DFT (LDA) gives a 3-monolayer-thick InSe film stacked AbbA/BccB/CaaC from bottom to top (site letters run upward through the stack, cations lowercase and anions uppercase) (remark: not checked against measurements) a VBM energy with the top-side vacuum level set to zero of -5.636 eV and a conduction band edge E$_{c}$ relative to the vacuum level on the upper side of -4.828 eV.